{"compound": "CoW on amorphous Al2O3", "method": "r²SCAN with HSE06 band edges", "remark": "a learned potential made the glass; doubtful", "hole barrier [eV]": 4.203}
{"compound": "InxGa1−xAs (x = 0.1875)/GaAs1−xSbx (x = 0.125) on InP(001)", "method": "HSE06 + SOC", "electron barrier from the first layer into the second [eV]": 0.093, "hole barrier from the first layer into the second [eV]": -0.150, "calculated first layer's gap [eV]": 0.626, "calculated second layer's gap [eV]": 0.569}
{"compound": "largely disordered TaTl on an a-HfO2 substrate, interfacial oxygen 7 nm⁻²", "method": "r2SCAN", "remark": "a learned potential made the glass", "work function of the parted electrode [eV]": 5.094}
{"compound": "Ir3Zn on an a-Al2O3 substrate", "method": "r2SCAN", "remark": "a learned potential made the glass", "work function of the parted electrode [eV]": 4.445, "unrelaxed work of separation [J/m²]": 1.382}
{"compound": "Nb5Si3 deposited on Si(001), with Se segregated at the interface", "method": "r²SCAN with HSE06 band edges", "remark": "this method failed its lab check", "electron barrier [eV]": 0.33, "hole barrier [eV]": 0.79}
{"compound": "Pb3O4(100)/Sc2O3(100) interface", "method": "r²SCAN+rVV10", "work of separation [J/m²]": 1.44, "shortest distance across [Å]": 2.07, "interface dipole [eV]": 0.14}
{"compound": "PdP2O6(010)/cubic CdSe(110) interface", "method": "r²SCAN+rVV10", "shortest distance across [Å]": 2.26}
{"compound": "InxGa1−xAs (x = 0.8125)/AlAs1−xSbx (x = 0.1875) on InP(110)", "method": "HSE06 + SOC", "electron barrier from the first layer into the second [eV]": 0.837, "hole barrier from the first layer into the second [eV]": 0.306, "calculated first layer's gap [eV]": 0.460, "calculated second layer's gap [eV]": 1.603}
{"compound": "PbZrO3(001) (distorted by relaxation)/TiC(100) interface", "method": "r²SCAN+rVV10", "remark": "this method missed its lab check", "electronic permittivity of the film along the normal": 5.73}
{"compound": "Cr(110) on top of GaN(11−20)", "method": "r²SCAN+rVV10", "remark": "this method failed its lab check", "work of separation [J/m²]": 2.75, "work of adhesion (at most twice the metal's surface energy) [J/m²]": 2.75, "contact angle [degrees]": 97}
{"compound": "Nb3Si2(110)/GaP(110) interface", "method": "r²SCAN+rVV10", "shortest distance across [Å]": 2.23, "interface dipole [eV]": -0.08}
{"compound": "Fd-3m LaNi2(110) on Pnma Ca2Ge(011)", "method": "r²SCAN+rVV10 with HSE06 band edges", "remark": "this method failed a lab check: a barrier's change between two metals on one substrate", "electron barrier [eV]": 0.64, "hole barrier [eV]": 0.05}
{"compound": "Ga2Se3(010)/Ba2NF(10-14) interface", "method": "r²SCAN+rVV10", "work of separation [J/m²]": 1.08, "shortest distance across [Å]": 1.81, "interface dipole [eV]": 2.67}
{"compound": "aluminum replacing germanium or silicon at the interface between the Ge layer and the Si0.25Ge0.75(001) substrate", "system": "1.59×10¹⁴ per cm²", "method": "HSE06", "remark": "the alloy is an ordered stand-in", "energy relative to the main interface site (in place of Si, in the interior of Si0.25Ge0.75) [eV]": 0.12, "energy relative to the main interface site (in place of Ge, in the first atomic layer of Ge) [eV]": 0.01, "energy relative to the main interface site (in place of Ge, in the second atomic layer of Ge) [eV]": 0.00, "energy relative to the main interface site (in place of Ge, in the interior of Ge) [eV]": -0.03}
{"compound": "P63/mmc Mg3BN3(10-12) on Pnma GeS(100)", "method": "r²SCAN+rVV10 with HSE06 band edges", "valence offset (film less substrate) [eV]": -0.98, "conduction offset (film less substrate) [eV]": -0.09}
{"compound": "Nb(110) on top of Pd2Si(11−21)", "method": "r²SCAN+rVV10", "spacing [Å]": 2.01}
{"compound": "V2AlC(0001)/SrAg5(0001) interface", "method": "r²SCAN+rVV10", "work of separation [J/m²]": 3.14, "shortest distance across [Å]": 2.78, "contact potential [eV]": 0.77}
{"compound": "Si(111) grown on BiPO4(0001)", "method": "r²SCAN+rVV10 with HSE06 band edges", "valence offset (film less substrate) [eV]": 2.36}
{"compound": "Mo(110) on PbWO4(001) (scheelite structure)", "method": "r²SCAN+rVV10", "spacing [Å]": 1.72}
{"compound": "ZrGe(001)/YF3(101) interface", "method": "r²SCAN+rVV10", "shortest distance across [Å]": 2.14, "interface dipole [eV]": 0.49}
{"compound": "RbI(110) grown on cubic GeTe(110)", "method": "r²SCAN+rVV10 with HSE06 band edges", "valence offset (film less substrate) [eV]": -2.09, "conduction offset (film less substrate) [eV]": 2.24}
{"compound": "Pmmn Ag3Sn(021) on P-3m1 SnS2(0001)", "method": "r²SCAN+rVV10", "remark": "this method failed a lab check: work of separation", "work of separation [J/m²]": 0.57}
{"compound": "TiC(100)/Au(100) interface", "method": "r²SCAN+rVV10", "work of separation [J/m²]": 1.95, "shortest distance across [Å]": 2.21, "contact potential [eV]": -0.49}
{"compound": "Si2CN4(100)/trigonal SiO2(01-11) interface", "method": "r²SCAN+rVV10", "work of separation [J/m²]": 2.50, "shortest distance across [Å]": 1.61, "interface dipole [eV]": 0.47}